When La2CuAl (space group P4/mmm) is calculated with MACE-MPA-0 (machine-learned potential), the energy of formation is -0.25 eV/atom.

When CSi9 (space group I-4) is calculated with GFN1-xTB (tight binding) (remark: doubtful), the mean electron mass is 0.42 m_e.

We ran r2SCAN+rVV10 on L10 GaMn and found that its volume is 13.4 Å³/atom.

When Hg6S3SeTe2 (space group #156) is calculated with LDA, the volume is 28.0 Å³/atom.